{"compound": "CaSb2O4", "space_group": "P42/mbc", "method": "r²SCAN", "average Bader volume of Ca [Å³]": 11.2, "average Bader volume of Sb [Å³]": 26.9, "average Bader volume of O [Å³]": 16.5}
{"compound": "monoclinic sodium lithium manganese oxide NaLiMnO3", "space_group": "C2/m", "method": "r2SCAN+U", "site-resolved magnetic moment (Mn) [μB]": 2.66}
{"compound": "tetragonal Ru2HfGa intermetallic", "space_group": "P4/mmm", "method": "r²SCAN", "ΔEf [eV atom⁻¹]": -0.7}
{"compound": "CuRhSe2", "space_group": "R-3m", "method": "r2SCAN shifted to the HSE06 gap", "refractive index n (λ → ∞)": 3.37, "clamped-ion dielectric permittivity ε(∞)": 11.3, "refractive index at 589 nm": 4.43, "long-wavelength refractive-index anisotropy": 0.056, "birefringence (λ = 589 nm)": 0.092, "photon energy at which the direct absorption coefficient reaches 1 μm⁻¹ [eV]": 1.86}
{"compound": "tetragonal nickel germanide NiGe4", "space_group": "P4/mmm", "method": "r2SCAN+rVV10", "Ni-site Vzz [×10²¹ V/m²]": -0.68, "asymmetry parameter η of the Ni EFG tensor": 0.00, "absolute value of eQV_zz/h at the nickel nucleus [MHz]": 2.65, "highest Ni NQR frequency [MHz]": 1.32, "Ge-site Vzz [×10²¹ V/m²]": 5.39, "asymmetry parameter η of the Ge EFG tensor": 0.26}
{"compound": "tetragonal BaGaSn3 intermetallic", "space_group": "I4mm", "method": "r²SCAN", "C_abs/V of a small sphere in water (400–700 nm) [μm²/μm³]": 11, "C_abs/V of a small sphere in water (700–1350 nm) [μm²/μm³]": 4.0}
{"compound": "La5Y7", "space_group": "C2/m", "method": "r²SCAN", "number of electrons outside the atoms per formula unit": 0.35}
{"compound": "orthorhombic actinium iridium boride Ac2Ir5B4", "space_group": "Fmmm", "method": "r²SCAN", "B 2p orbital occupancy per atom": 2.5, "occupied B 2p band center relative to the Fermi level [eV]": -4.96}
{"compound": "hexagonal Al3BC3", "space_group": "P6_3/mmc", "method": "r²SCAN", "B-site Vzz [×10²¹ V/m²]": -4.25, "asymmetry parameter η of the B EFG tensor": 0.00, "absolute value of eQV_zz/h at the boron nucleus [MHz]": 4.17, "highest B NQR frequency [MHz]": 2.08}
{"compound": "Co2NiZnC", "space_group": "P4/mmm", "method": "r²SCAN", "CIELAB lightness L*": 78, "a* (CIELAB colour)": -1, "CIE 1976 b* coordinate": 12, "metric chroma C*ab": 12}
{"compound": "tetragonal silver tin selenide AgSn3Se4", "space_group": "I4/mmm", "method": "r2SCAN+rVV10", "bare conduction-electron plasma energy Ep [eV]": 3.58, "lowest bare plasma energy over all polarisations [eV]": 3.38, "position of the lowest plasmon resonance [eV]": 15.66, "solar absorptivity of the opaque material [%]": 49, "fraction of daylight transmitted by a 10-nm-thick film [%]": 17, "spectral width of the indefinite-permittivity range [eV]": 0.00}
{"compound": "D024 TiPt3", "space_group": "P6_3/mmc", "method": "r²SCAN", "interband imaginary permittivity ε″ at 0.5 eV": 44, "interband imaginary permittivity ε″ at 0.75 eV": 34, "interband imaginary permittivity ε″ at 1 eV": 41, "interband imaginary permittivity ε″ at 1.25 eV": 37, "interband imaginary permittivity ε″ at 1.5 eV": 31, "interband imaginary permittivity ε″ at 2 eV": 40}
{"compound": "cubic Sc2IrAg intermetallic", "space_group": "Fm-3m", "method": "r²SCAN", "second-order elastic constant C11 [GPa]": 170, "second-order elastic constant C12 [GPa]": 113, "second-order elastic constant C44 [GPa]": 50.8}
{"compound": "triclinic ZnInGaSe3S", "space_group": "P1", "method": "r2SCAN+rVV10", "electron band mass [mₑ]": 0.19}
{"compound": "hexagonal LaRh3Pt2 intermetallic", "space_group": "P6/mmm", "method": "r²SCAN", "average Bader volume of La [Å³]": 19.7, "average Bader volume of Rh [Å³]": 17.0, "average Bader volume of Pt [Å³]": 18.2}
{"compound": "tetragonal barium silver arsenide BaAg8As4", "space_group": "I4/m", "method": "r²SCAN", "absolute value of eQV_zz/h at the arsenic nucleus [MHz]": 42.7, "highest As NQR frequency [MHz]": 21.6}
{"compound": "tetragonal Tl2WOF5", "space_group": "I4mm", "method": "r2SCAN+U+rVV10", "ΔEf [eV atom⁻¹]": -2.3}
{"compound": "tetragonal barium copper tin antimonide Ba2Cu4SnSb3", "space_group": "P-4m2", "method": "r²SCAN", "interband imaginary permittivity ε″ at 3 eV": 15, "interband imaginary permittivity ε″ at 5 eV": 7.0}
{"compound": "tetragonal Sc3RhIr2 intermetallic", "space_group": "P4/mmm", "method": "r²SCAN", "average Bader volume of Sc [Å³]": 9.6, "average Bader volume of Rh [Å³]": 22.4, "average Bader volume of Ir [Å³]": 24.0}
{"compound": "triclinic K4(H3PO4)(HSO4)2(SO4)", "space_group": "P1", "method": "r²SCAN", "average Bader charge of K [e]": 0.90, "average Bader charge of H [e]": 0.67, "average Bader charge of P [e]": 3.89, "average Bader charge of S [e]": 4.05, "average Bader charge of O [e]": -1.44}
{"compound": "hexagonal Zr6CrIn2 intermetallic", "space_group": "P-62m", "method": "r²SCAN", "Fermi-level DOS projected onto Zr 4d orbitals (per eV per Zr atom)": 0.92, "Fermi-level DOS projected onto Cr 3d orbitals (per eV per Cr atom)": 0.31, "Fermi-level DOS projected onto In 5s orbitals (per eV per In atom)": 0.020, "Fermi-level DOS projected onto In 5p orbitals (per eV per In atom)": 0.34}
{"compound": "tetragonal ScVFe2 intermetallic", "space_group": "P4/mmm", "method": "r²SCAN", "average Bader charge of Sc [e]": 1.35, "average Bader charge of V [e]": 0.76, "average Bader charge of Fe [e]": -1.06}
{"compound": "tetragonal YRuIrGa2 intermetallic", "space_group": "I-4m2", "method": "r²SCAN", "interband imaginary permittivity ε″ at 3 eV": 11, "interband imaginary permittivity ε″ at 5 eV": 8.3}
{"compound": "rutile VO2", "method": "r2SCAN+U shifted to the HSE06 gap", "ordinary-ray index of refraction at a wavelength of 589 nm": 3.44, "refractive index for 589 nm light polarised parallel to the c-axis": 2.99, "measured": "VO2 (rutile, P42/mnm): refractive index 1.332 (film, at 1500 nm, 338 K, metallic phase, CVD at 550 °C, 0.6 L/min O2, transmittance and reflectance fit); VO2 (tetragonal rutile-like, P42/mnm): refractive index 2 (film, at 633 nm, metallic phase, above 340 K transition)"}